{"compound": "cleavage of fluorine from surface-bound TaF₄, with TaF₃ and F both staying adsorbed, on TaSi₂(10-12) terminated by silicon", "method": "r2SCAN+rVV10//rev-vdW-DF2", "remark": "the same calculation in rev-vdW-DF2 missed its lab check; the barrier may be far too high, as the path may not begin at the reactant's lowest pose", "activation barrier from the adsorbed reactant [eV]": 0.76}
{"compound": "the reaction Mo(CO)5* → Mo(CO)4* + CO* on Si-terminated hexagonal MoSi2(10-11)", "method": "optB88-vdW//rev-vdW-DF2", "remark": "the same calculation in rev-vdW-DF2 missed its lab check; the surface itself rearranges", "activation barrier from the adsorbed reactant [eV]": 0.33}
{"compound": "the reaction MoH* → Mo* + H* on Mo(110)", "method": "optB88-vdW//rev-vdW-DF2", "remark": "the same calculation in rev-vdW-DF2 missed its lab check", "activation barrier from the adsorbed reactant [eV]": 0.12}
{"compound": "CHC(C)C* dissociation into CHCC* and C* on Ru(10-15)", "method": "optB88-vdW//rev-vdW-DF2", "remark": "the same calculation in rev-vdW-DF2 missed its lab check", "activation barrier from the adsorbed reactant [eV]": 0.69}
{"compound": "formation of Al(CH₃CH(CH₂)CH₃)(Cp)* and CH₃CH(CH₂)CH₃* from Al(CH₃CH(CH₂)CH₃)2(Cp)* on IrAl(110) terminated by both Al and Ir atoms", "method": "r2SCAN+rVV10//rev-vdW-DF2", "remark": "the same calculation in rev-vdW-DF2 missed its lab check", "activation barrier from the adsorbed reactant [eV]": 0.41, "energy of the transition state relative to the gas-phase reactant [eV]": -3.49}
{"compound": "elementary step *MoCl → *Mo + *Cl on the Si-terminated (110) surface of Mo₃Si", "method": "r2SCAN+rVV10//rev-vdW-DF2", "remark": "the same calculation in rev-vdW-DF2 missed its lab check", "activation barrier from the adsorbed reactant [eV]": 1.10}
{"compound": "decomposition of chemisorbed or physisorbed AlH(CH₃)Cl to surface-bound AlH(CH₃) and Cl on Al/Rh-terminated RhAl(110)", "method": "RPBE//rev-vdW-DF2", "activation barrier from the adsorbed reactant [eV]": 0.18, "energy of the transition state relative to the gas-phase reactant [eV]": -1.70}
{"compound": "decomposition of chemisorbed or physisorbed Ti(NH₂)Br₃ to surface-bound Ti(NH₂)Br₂ and Br on N/Ti-terminated TiN(100)", "method": "r2SCAN+rVV10//rev-vdW-DF2", "remark": "the same calculation in rev-vdW-DF2 missed its lab check", "activation barrier from the adsorbed reactant [eV]": 0.98}
{"compound": "the reaction CH3CH2CH2CH* → CH3CH2CH2C* + H* on Ir(211)", "method": "rev-vdW-DF2", "remark": "this method missed its lab check", "activation barrier from the adsorbed reactant [eV]": 0.32}
{"compound": "the reaction Zn(C2H5)(acac)* → Zn(acac)* + C2H5* on Rh(111)", "system": "acac: acetylacetonate", "method": "optB88-vdW//rev-vdW-DF2", "remark": "the same calculation in rev-vdW-DF2 missed its lab check", "activation barrier from the adsorbed reactant [eV]": 0.01, "energy of the transition state relative to the gas-phase reactant [eV]": -2.36}
{"compound": "dissociation of adsorbed SiH₂I into adsorbed SiHI and H on Ni/Si-terminated NiSi(010) (b < a < c setting)", "method": "RPBE//rev-vdW-DF2", "remark": "the barrier may be too low, as DFT didn't follow the whole path", "activation barrier from the adsorbed reactant [eV]": 0.37}
{"compound": "the reaction CNH* → CN* + H* on Al/Co-terminated CoAl(110)", "method": "r2SCAN+rVV10//rev-vdW-DF2", "remark": "the same calculation in rev-vdW-DF2 missed its lab check; the slab's lower magnetic state isn't used", "activation barrier from the adsorbed reactant [eV]": 0.67}
{"compound": "detachment of acac from BH in BHOC(CH₃)(CHC(CH₃)(O))* on Cu(111), with both fragments remaining adsorbed", "system": "acac: acetylacetonate", "method": "optB88-vdW//rev-vdW-DF2", "remark": "the same calculation in rev-vdW-DF2 missed its lab check", "activation barrier from the adsorbed reactant [eV]": 1.06}
{"compound": "reaction Ni(CH2CHCH2)(Cp)* → Ni(Cp)* + CH2CHCH2* on Al/Ni-terminated NiAl(110) precovered with 2.1 CH2CHCH2 per nm²", "system": "A = 0.94 nm²", "method": "optB88-vdW//rev-vdW-DF2", "remark": "the same calculation in rev-vdW-DF2 missed its lab check on clean surfaces' barriers; DFT didn't follow the whole path", "activation barrier from the adsorbed reactant [eV]": 0.99, "energy of the transition state relative to the gas-phase reactant [eV]": 0.09}
{"compound": "reaction Mo(N(CH3)2)(NH2)* → Mo(N(CH3)2)(NH)* + H* on Mo/N-terminated β-Mo2N(001)", "method": "RPBE//rev-vdW-DF2", "activation barrier from the adsorbed reactant [eV]": 1.28}
{"compound": "reaction Ti(Cp)* → Ti* + (Cp)* on Si-terminated TiSi(210) (axes b < c < a)", "method": "r2SCAN+rVV10//rev-vdW-DF2", "remark": "the same calculation in rev-vdW-DF2 missed its lab check; DFT didn't follow the whole path", "activation barrier from the adsorbed reactant [eV]": 2.04}
{"compound": "the reaction Cu(CH3N(CH3)CH2CH(CH2)O)(dmap)* → Cu(dmap)* + CH3N(CH3)CH2CH(CH2)O* on Al-terminated θ-CuAl2(001)", "system": "dmap: 1-dimethylamino-2-propoxide", "method": "optB88-vdW//rev-vdW-DF2", "remark": "the same calculation in rev-vdW-DF2 missed its lab check; a bond is so stretched that an adsorbate may be little more than its pieces; the barrier may be too low, as DFT didn't follow the whole path", "activation barrier from the adsorbed reactant [eV]": 0.05}
{"compound": "CH₃CH₂CH₂* dissociation to CH₃CH₂CH* + H* on the (110) face of the γ phase of TiAl, Al-terminated", "method": "RPBE//rev-vdW-DF2", "activation barrier from the adsorbed reactant [eV]": 1.26}
{"compound": "reaction Ni(CH3N(CH3)CH2CHN(CH3)CH3)Cl2* → NiCl2* + CH3N(CH3)CH2CHN(CH3)CH3* on Ni-terminated δ-Ni2Si(100) (axes b < a < c)", "method": "r2SCAN+rVV10//rev-vdW-DF2", "remark": "the same calculation in rev-vdW-DF2 missed its lab check; the barrier may be far too high, as the path may not begin at the reactant's lowest pose", "activation barrier from the adsorbed reactant [eV]": 0.53}
{"compound": "ligand-dissociation step Co(CH₃CH(CH₂)NC(CH₃)NCH(CH₃)CH₃)* ⟶ Co* + CH₃CH(CH₂)NC(CH₃)NCH(CH₃)CH₃* at the Co(0001) surface", "method": "r2SCAN+rVV10//rev-vdW-DF2", "remark": "the same calculation in rev-vdW-DF2 missed its lab check; its magnetic state may differ from rev-vdW-DF2's", "activation barrier from the adsorbed reactant [eV]": 0.98}
{"compound": "the reaction NbH3(Cp)* → NbH2(Cp)* + H* on Si-terminated NbSi2(10-12)", "method": "rev-vdW-DF2", "remark": "this method missed its lab check; the surface itself rearranges", "activation barrier from the adsorbed reactant [eV]": 0.31}
{"compound": "surface reaction BHCl₂_ads → BHCl_ads + Cl_ads on single-crystal Ni(111)", "method": "RPBE//rev-vdW-DF2", "activation barrier from the adsorbed reactant [eV]": 0.15, "energy of the transition state relative to the gas-phase reactant [eV]": -0.30}
{"compound": "the reaction HCHO* → CH2* + O* on Si-terminated CoSi2(111)", "method": "rev-vdW-DF2", "remark": "this method missed its lab check", "activation barrier from the adsorbed reactant [eV]": 0.53, "energy of the transition state relative to the gas-phase reactant [eV]": -0.69}
{"compound": "cyclo[CH₂CH₂CH₂CH₂CH₂CH₂]* -> cyclo[CH₂CH₂CH₂CH₂CH₂CH]* + H* on Al-terminated Al₃Ti(110)", "method": "r2SCAN+rVV10//rev-vdW-DF2", "remark": "the same calculation in rev-vdW-DF2 missed its lab check", "activation barrier from the adsorbed reactant [eV]": 1.70, "energy of the transition state relative to the gas-phase reactant [eV]": 1.31}
{"compound": "the reaction AlCl3I* → AlCl3* + I* on Al-terminated Al3Ta(110)", "method": "r2SCAN+rVV10//rev-vdW-DF2", "remark": "the same calculation in rev-vdW-DF2 missed its lab check", "activation barrier from the adsorbed reactant [eV]": 0.57}
{"compound": "reaction cyclo[C(CH3)CH2CH2CHCH]* → MeCpH* + H* on Sc/Si-terminated ScSi(010) (axes c < a < b)", "system": "MeCpH: 1-methylcyclopentadiene", "method": "rev-vdW-DF2", "remark": "this method missed its lab check; the program warned about an electronic state; the barrier may be too low, as DFT didn't follow the whole path", "activation barrier from the adsorbed reactant [eV]": 0.77}
{"compound": "the reaction CH3CH* → CH3* + CH* on Si-terminated IrSi(011) (axes b < a < c)", "method": "optB88-vdW//rev-vdW-DF2", "remark": "the same calculation in rev-vdW-DF2 missed its lab check", "activation barrier from the adsorbed reactant [eV]": 1.89}
{"compound": "W–Cl bond scission of WCl* to W* + Cl* over the Si termination of tetragonal WSi₂(112)", "method": "r2SCAN+rVV10//rev-vdW-DF2", "remark": "the same calculation in rev-vdW-DF2 missed its lab check", "activation barrier from the adsorbed reactant [eV]": 1.53}